Calculated properties

Within DFT (PBE), CoFeMn2 [P4mm] (-0.75% isotropic strain within the (110) plane) is found to have a cell volume per atom of 11.3 A^3/atom. Within DFT (PBE), In2Ga2SbBi3 [Pm] (remark: doubtful: the k-mesh, or the interpolation on it, may be too coarse) is found to have a density of states within about 0.2 eV of the Fermi energy of 0.251 states/eV per atom.